Calculated properties

When Ga on As's site next to Zn on Ga's site in zinc-blende GaAs (F-43m) (in its lowest form at each charge) is calculated with DFT-HSE06 (remark: the spin is unsure), the change in charged-state formation energy at EF = VBM, q = +1, hydrostatic ΔV/V = -1.5% is 69 meV, the change in charged-state formation energy at EF = VBM, q = +1, hydrostatic ΔV/V = +1.5% is -74 meV, the ΔE_form (-1% strain, uniaxial stress ∥ [110], q = +1, EF at VBM, most stable orientation) is 62 meV and the ΔE_form (+1% strain, uniaxial stress ∥ [110], q = +1, EF at VBM, most stable orientation) is -11 meV.
We ran CCSD(T)//ωB97X-D3(BJ) on the gas-phase formation of Pt(SiCl3)Cl(CO)2 and HCl from PtCl2(CO)2 and SiHCl3 by silylation (remark: not checked against measurements; a lower saddle may exist; its basis overbinds saddles with such heavy atoms, so the barrier is probably too low) and found that its H(TS) − ΣH(isolated starting reactants) at 298 K for step 2 of 2 on the singlet path is 95.9 kJ/mol.
When polar orthorhombic (Pca21) Hf0.75Zr0.25O2 with uncompensated vacancies on 6.25% of the O sites (stress-free, one quasi-random Hf24Zr8O60 cell, uniform polarization reversal with oxygen crossing the cation planes, through Pbcm) is calculated with r²SCAN+rVV10 (remark: this method missed its lab check; real films switch at far lower fields), the homogeneous-switching coercive field from the path's steepest slope, forward is 13.9 MV/cm and the Ec (intrinsic, max. path slope, backward) is 12.7 MV/cm.
We ran transition-state theory on r²SCAN+rVV10 on the reaction O-Mn(C5H5)* + H2O → O-Mn(OH)* + CpH (co-reactant's ligand exchange; following O-H* + MnCp2 → O-Mn(C5H5)* + CpH; the grafted Mn is bonded to one O and one OH of the surface) on silanol-terminated SiO2(101) in the α-cristobalite structure, αOH = 4.9 OH/nm² (single silanols only) (1.63 nm² surface cell) (remark: this method missed its lab check on barriers; a lower path may exist; the products lie above the transition state; the reference surface isn't in its lowest form; the reference surface relaxed to a lower form) and found that its log10 of the reaction rate per free site in s⁻¹ from the gas at 1 Torr and 100 °C is 4.6, its log10 of the reaction rate per free site in s⁻¹ from the gas at 1 Torr and 200 °C is 3.9, its log10 of the reaction rate per free site in s⁻¹ from the gas at 1 Torr and 300 °C is 3.6, its log10 of the reaction rate per free site in s⁻¹ from the gas at 1 Torr and 400 °C is 3.3, its log10 k_ads→TS (k in s⁻¹) at 100 °C is 6.2 and its log10 k_ads→TS (k in s⁻¹) at 200 °C is 7.6.
When a freestanding [10-10]-oriented nanowire, 0.97 nm in diameter, of niobium disilicide (NbSi2) (No. 180) (42 atoms/cell, cell formula Nb14Si28) is calculated with PBEsol on rescaled r²SCAN geometries (remark: not checked against measurements), the excess energy with respect to bulk at 0 K is 0.835 eV atom⁻¹ and the effective surface energy γ_eff at 0 K (excess energy per nominal area) is 2.23 J m⁻².
We ran DFT-r2SCAN on an O atom (bonded to 2 Ga and 1 Zn; 3.56 Å from the defect) at an O vacancy holding one H (charge +1; as H on metal; the missing O was bonded to 1 In and 2 Ga; nearest metals Ga at 1.8 Å, Ga at 2.2 Å, In at 3.3 Å, In at 3.4 Å and Ga at 3.5 Å) in amorphous In-Ga-Zn oxide (In:Ga:Zn = 1:2:1) (remark: not checked against measurements; a learned potential made the glass; without the cell's charged background, about 0.2 eV higher per unit of positive charge; with the core hole its sign may differ) and found that its O 1s binding energy shift in the initial-state approximation, relative to the O mean in the pristine film is 0.21 eV and its initial-state O 1s core-level binding energy shift relative to the same atom in the defect-free structure is -0.12 eV.
When a shorted capacitor of polar (Pca21) Hf0.5Zr0.5O2 (001) between RuAl(110) electrodes (8 cation planes thick, ordered alloy, CsCl-type RuAl strained to fit the film, abrupt single-domain model, polarization counted from cubic fluorite, with 1 O added for each outermost cation at its top interface, polarized toward the top interface) is calculated with r²SCAN+rVV10 (remark: not checked against measurements), the electron barrier shift ΔΦe at the upper interface (nonstoichiometric minus stoichiometric) is -0.15 eV.
We ran RPBE//rev-vdW-DF2 on Ru(CH3)Cl3/RuAl(110) with mixed Al/Ru termination (remark: the same calculation in rev-vdW-DF2 missed its lab check) and found that its formation energy (reference phases: Ru(s), CH4(g), HCl(g), H2(g)) is -0.74 eV.